Calculated properties

compound & system & method & remark & result \\
\hline
amorphous Ga-Zn-O with Ga:Zn = 1:5 & Zn atom (bonded to 4 O at 1.91 to 2.11 Å), melt-quench model no. 7, without defects & r2SCAN with semicore states & such values missed their lab check; a learned potential made the glass & quadrupole coupling C_Q of ⁶⁷Zn 39.5 MHz \\
amorphous Ga-Zn-O with Ga:Zn = 1:2 & Zn atom (with a share of the trapped electrons; neighbours O at 2.01 and 2.05 Å; nearest metal Zn at 2.43 Å; 2.66 Å from the defect) at interstitial H (charge -1; as a hydroxyl; nearest metals Ga at 2.5 Å, Zn at 2.6 Å, Ga at 2.7 Å, Zn at 2.7 Å and Zn at 2.7 Å) & DFT-r2SCAN & such values missed their lab check; a learned potential made the glass; metals trap two of the electrons, and in HSE06 such forms are almost never as stable as charge +1 & quadrupole coupling C_Q of ⁶⁷Zn 33.3 MHz; field-gradient asymmetry η 0.22 \\